Within DFT (r2SCAN), epsilon-Ag₃Sn (Pmmn, no. 59) is found to have a crystallographic density D_x of 9.76 g/cc, an E_compound − E_competing phases of 19 meV atom⁻¹, a cohesive energy (E_coh) of 2.95 eV per atom and a N(E_F) of 0.26 per eV per atom. Measurements on Ag3Sn (Pmmn) find a density of 9.93 g/cm³ (Cu3Ti type (oP8)).
Within r2SCAN+rVV10, GaNbSi₂₂O₄₈ (P1, no. 1) is found to have a hole polaron level above the VBM of 2.51 eV and a self-trapping energy for holes of 1.15 eV.
Within DFT (PBEsol), Al2S3 (Pbcn) is found to have a mean atomic volume of 17 Å³ per atom.
Within the study of adsorption in HSE06+D4 (starting from r2SCAN's structures), the (101) surface plane of NiCu₂ intermetallic (Immm, no. 71) is found to have a H adsorption energy (HSE06+D4) of -0.55 eV.
LaSi (lanthanum monosilicide) (Cmcm, no. 63) was studied in DFT (r2SCAN), where its crystallographic density D_x equals 5.37 g/cc, its E_compound − E_competing phases equals -33 meV atom⁻¹, its cohesive energy (E_coh) equals 5.11 eV per atom and its N(E_F) equals 0.70 per eV per atom. In the lab, LaSi (Pnma) shows a density of 5.43 g/cm³ (X-ray).
Within DFT (r2SCAN), chromium rhenium boride (CrReB₄) (Pmma, no. 51) is found to have a largest site-resolved magnetic moment of 0.83 μB, a saturation magnetisation μ_0M_s of 0.00 T, a magnitude of the spin polarisation of the Fermi-level density of states of 0.00 % and a ferromagnetic stabilization energy relative to the lowest competing magnetic order of -26 meV per magnetic atom.
Within hybrid DFT (HSE06), SiS₂ (silicon disulfide) (Ibam, no. 72) is found to have a computed band gap of 4.3 eV.
Within r2SCANh, CaIr2P2 (P3221) is found to have a magnetic moment per atom of 0.0 μB per atom.
potassium niobium oxide (KNb₅O₈) (P4/m, no. 83) was studied in DFT (r2SCAN), where its modulus of rigidity (G) equals 91 GPa and its modulus of elasticity equals 235 GPa.
CsSc5Zr2Te12 (C2/m) was studied in r2SCAN+rVV10, where its magnetic moment per atom equals 0.0 μB per atom.
Within DFT (r2SCAN), hafnium tin oxide (HfSn₃O₈) (Cmmm, no. 65) is found to have a ΔE_f of -2.3 eV per atom.
Within hybrid DFT (HSE06), MgIn2GeN4 (I-42m) is found to have a computed smallest direct band-gap energy E_g,dir of 1.94 eV.
The (111) surface plane of zinc gallium tin nitride (ZnGa₂SnN₄) (I-42m, no. 121) was studied in DFT (r2SCAN) (remark: may be polar), where its surface energy equals 2.1 J m-2.
Within DFT (r2SCAN), actinium oxide (AcO) (Fm-3m, no. 225) is found to have an incompressibility of 109 GPa.
TlAgMgHgS₄ (I-4, no. 82) was studied in r2SCANh, where its magnetic moment per atom equals 0.0 μB per atom.
Neutral V_{Er} in erbium nickel rhodium silicide (Er₃NiRhSi₄) (P-6, no. 174) (Er-rich) was studied in r2SCAN+rVV10, where its defect formation energy equals 4.9 eV.
tungsten carbide (W₈C₇) (P-6m2, no. 187) was studied in DFT (r2SCAN), where its crystallographic density D_x equals 15.60 g/cc, its E_compound − E_competing phases equals 173 meV atom⁻¹, its cohesive energy (E_coh) equals 7.80 eV per atom and its N(E_F) equals 0.24 per eV per atom.
Within r2SCAN+rVV10, magnesium beryllium selenide (MgBe₃Se₄) (Amm2, no. 38) is found to have a magnetic moment per atom of 0.0 μB per atom.
Within r2SCAN+rVV10, strontium erbium telluride (SrEr₂Te₄) (Pnma, no. 62) is found to have a modulus of rigidity (G) of 23 GPa and a modulus of elasticity of 59 GPa.
Hf3H2S2 (I41/acd) was studied in DFT (r2SCAN), where its incompressibility equals 139 GPa.
Within a fit to the RPA's screening (on r2SCAN's bands), CO₂ (carbon dioxide) (R-3m, no. 166) is found to have a screening wavenumber of 1.42 Å⁻¹.
Within DFT (r2SCAN), the (20-21) surface of ScRu3Be2Al6 (P6/mmm) is found to have a vacuum work function of 4.4 eV.
Within r2SCAN+rVV10, NaMoAs2 (P-6m2) is found to have a mean atomic volume of 19 Å³ per atom.
The (010) surface plane of BeSnAsP (I2₁2₁2₁, no. 24) (slab: large) was studied in the study of adsorption in HSE06 (starting from r2SCAN+rVV10's structures), where its energy of adsorption of CO from the Heyd–Scuseria–Ernzerhof (HSE06) functional equals -0.96 eV.